Calculated properties

| compound | space group | system | method | result |
|---|---|---|---|---|
| tetragonal W$_2$Ga | I4/mcm | - | HSE06 | computed energy gap 0.00 eV |
| CuAl2-type In$_2$Cu | - | strained +4.5% in shear between [001] and [100] | MS-B86bl | D(E) averaged from about 0.2 eV below to about 0.2 eV above E$_F$ 0.357 states/eV per atom; elastic strain energy 2.146 meV atom⁻¹; shear stress σ$_s$ 1.095 GPa |
| trigonal Zr$_2$VC$_2$N | P$\bar{3}$m1 | - | PBEsol | heat of formation -1.11 eV atom⁻¹ |
| tetragonal In$_2$Se$_5$ | I4/m | - | r²SCAN | heat of formation -0.44 eV atom⁻¹ |